rev-vdW-DF2 gives the (110) surface of PbO2 (I4/m) (15.9 Å film) a calculated Eg of 0.57 eV. Measurements on bulk PbO2 (β, P42/mnm) find an optical gap of 1.7 eV.

OFR2 predicts that monoclinic La6PtSe5 (C2/m, #12) has a calculated Eg of 0.00 eV.

HSE06 hybrid DFT gives monoclinic Ba4Ag2N (P2_1/m, #11) a calculated Eg of 0.00 eV.

DFT-LDA predicts that Nb2ZrVB3 (Cm) has a calculated Eg of 0.00 eV.

HSE06 hybrid DFT gives monoclinic Sc3Hf2NbN6 (C2/m, #12) a calculated Eg of 0.00 eV.

PBEsol+DMFT gives a cubic MnPtCuAl(1 1 0) slab (F-43m, #216) (t_film = 6.4 Å) a calculated Eg of 0.00 eV.

HSE12 predicts that an orthorhombic CsGaBr4(1 0 0) slab (Pnma, #62) (t_film = 18.2 Å) has a calculated Eg of 5.10 eV.

r2SCAN meta-GGA gives rhombohedral MgCd4Se2Te3 (R3m, #160) a calculated Eg of 0.83 eV.

HISS predicts that the (001) surface of Mo4AlS8 (I-4m2) (9.7 Å film) (remark: doubtful: the cells may be in different spin or electronic states, so their differences needn't come from the stated change) has a calculated Eg of 1.15 eV.

HSE06 hybrid DFT gives a rhombohedral ordered Hf0.5Ti0.5Ni(11-20) slab (R-3m, #166) (t_film = 6.2 Å) a calculated Eg of 0.00 eV.

DFT-LDA gives a tetragonal TlIO4(1 0 0) slab (I4_1/a, #88) (t_film = 8.8 Å) a calculated Eg of 2.46 eV.

HSE06 hybrid DFT predicts that a hexagonal Mg3La3Pt2Pd(10-10) slab (P-62m, #189) (t_film = 13.2 Å) has a calculated Eg of 0.00 eV.

HSE06 hybrid DFT gives orthorhombic VOF (Pnma, #62) a calculated Eg of 3.06 eV.

r²SCAN+D3(BJ) gives a sheet of AgC4N3 (Ima2) (2 layers) a calculated Eg of 3.52 eV.

r²SCAN+SOC predicts that orthorhombic BaMg2Au (Cmcm, #63) has a calculated Eg of 0.00 eV.

DFT (PBEsol) gives orthorhombic YAu3 (Pmmn, #59) a calculated Eg of 0.00 eV.

HSE06 hybrid DFT predicts that a 2D form of tetragonal FeMoO4Cl (P4/nmm, #129) (number of layers: 2) (remark: not the ground state) has a calculated Eg of 2.85 eV.

r2SCAN meta-GGA predicts that tetragonal Pt2Cu3 (P4_2/m, #84) has a calculated Eg of 0.00 eV.

HSE12 predicts that a thin (100)-oriented layer of ordered Mg0.25Zn0.75O (t ≈ 11 Å, outermost Zn atoms replaced with Sn) has a calculated Eg of 2.60 eV.

HSE06 hybrid DFT gives Zr3Ta3Ir2 (R32) a calculated Eg of 0.00 eV.

OFR2 gives orthorhombic Ag2La4HgSn (Pmmm, #47) a calculated Eg of 0.00 eV.

HSE06 hybrid DFT predicts that a hexagonal NbCo(10-10) slab (P6_3/mmc, #194) (t_film = 8.6 Å) has a calculated Eg of 0.00 eV.

r2SCAN meta-GGA predicts that a L12 AgCu3(1 1 1) slab (Pm-3m, #221) (t_film = 4.3 Å) has a calculated Eg of 0.00 eV.

DFT (PBEsol) predicts that a trigonal Na2ThP2(10-11) slab (P-3m1, #164) (t_film = 10.1 Å) has a calculated Eg of 1.27 eV.